lanthanum scandium nickel silicide LaScNi2Si2 [P-3m1] | r²SCAN | density: 5.64 g/cm^3 | E_compound − E_competing phases: -5 meV per atom | atomisation energy per atom: 5.27 eV/atom | electronic density of states at the Fermi level N(E_F): 0.41 per eV per atom